Calculated properties

| formula | symmetry | method | calculated Eg [eV] |
|---|---|---|---|
| LiN3 | R-3m | DD-PBE0 | 6.8 |